First-principles data

binary-encounter-Bethe (BEB) theory on G0W0 levels//ωB97X-D3(BJ) gives gaseous c-C3H6 (name: cyclopropane) (remark: this method missed its lab check) a maximum total electron-impact ionization cross section of 8.35 Å².
r2SCAN+rVV10 gives HfO<sub>2</sub> in the tetragonal P42/nmc structure with Lu replacing 6.25% of the cations, charge-balanced by vacancies on 1.56% of the O sites (epitaxially strained to the (111) plane of the polar phase at +2% biaxial strain, in its own lowest-energy orientation, single Hf<sub>30</sub>Lu<sub>2</sub>O<sub>63</sub> SQS) (remark: not checked against measurements; the tetragonal cell is distorted, and is tetragonal only on average) a computed band-gap energy (counting any defect levels) of 4.75 eV.
DD-PBE0 on HSE06 geometries predicts that the N-Ta pair (N<sub>O</sub>–Ta<sub>Hf</sub>) in monoclinic hafnium(IV) oxide in P2<sub>1</sub>/c (charge -1, spin 1/2, on the O site with 4 Hf at a mean 2.20 Å, about C1 symmetry, nucleus: Hf with 7 O at 2.05 to 2.24 Å, 3.44 Å from the atom with the most spin) has a spin density integrated over the atom's Voronoi cell of 0.009 electrons.
r2SCAN+rVV10//rev-vdW-DF2 gives the reaction CH3OH* → CH3* + OH* on Ru(0001) precovered with 1.3 cod per nm² (1.59 nm² cell, cod: 1,5-cyclooctadiene) (remark: the same calculation in rev-vdW-DF2 missed its lab check on clean surfaces' barriers) a forward barrier E<sub>a</sub>,fwd, referenced to the adsorbed reactant of 1.56 eV, a reverse reaction barrier with respect to separately adsorbed products of 2.38 eV and an apparent activation energy relative to the gas-phase reactant of 0.81 eV.
PBEsol on HSE06 geometries gives the Ca-Mg pair (Ca<sub>Al</sub>–Mg<sub>Al</sub>) in 2H-aluminium nitride (charge +1, spin 3/2, about Cs symmetry, nucleus: Mg with 4 N at 1.98 to 2.11 Å, part of the defect, 2.11 Å from the atom with the most spin) (remark: a state with opposed spins is lower; the ground state is unsure; the isotropic part lacks core polarization) an isotropic HFCC of magnesium-25 of 1.14 MHz and an axial component b of the ²⁵Mg hyperfine tensor (A<sub>∥</sub> = A<sub>iso</sub> + 2b) of -0.25 MHz.
DFT (r2SCAN) gives a (0001)-oriented surface of IrAl<sub>3</sub> intermetallic in P6<sub>3</sub>/mmc (Na<sub>3</sub>As prototype, 15.5 Å slab, stepped termination, a = 8.53 Å, b = 8.53 Å, γ = 60°, on one of the two slab faces, Al atom lying 1.04 Å below the outermost atom) (remark: r2SCAN probably overstates the clean faces' magnetism; may depend on the slab's thickness) a QTAIM atomic charge of 0.70 e and a minimum Al-Al distance of 2.656 Å.
DFT (PBEsol) predicts that the band of the Si-O stretch of O bonded to In and Si (one mode per cell) at the reacting site before the step In-O-H* + HfCl4 → In-O-HfCl3* + HCl (earlier: InMe3 binds at O-H and loses Me as CH4, then H2O replaces the grafted group's Me with OH, releasing CH4 (twice)) on α-cristobalite SiO2(101) with 4.9 single silanols per nm² (1.6 nm² cell) (remark: such values missed their lab check in r2SCAN+rVV10) has a harm. freq. of 1018 cm⁻¹.
hybrid DFT (HSE06) predicts that the O interstitial near the Al<sub>2</sub>O<sub>3</sub>/4H-SiC(0001) interface (5.0 Å inside 4H-SiC at interface 2 with Al<sub>2</sub>O<sub>3</sub> (C face, (000-1)), bonds to 1 C plus 2 Si in the +2 charge state and to 3 Si in the -2 charge state) (remark: one site in one model; this method missed its lab check; includes rebonding) has a vertical transition level for charge +1 to 0 above the VBM of 4H-SiC of 2.02 eV, a Franck-Condon relaxation energy in charge state 0 after the vertical transition from +1 of 1.89 eV and a ΔQ between the relaxed geometries of charge states +1 and 0 of 3.8 amu^½ Å.